Simulation summary

compound  case  method  remark  ΔEsw [meV per 10-atom cell]
CuScP2Se6 monolayer isostructural with monolayer CuInP2S6  uniform polarization reversal at fixed lattice  HSE06 on r2SCAN+rVV10 geometries  not checked against measurements; not at this method's own saddle  40.52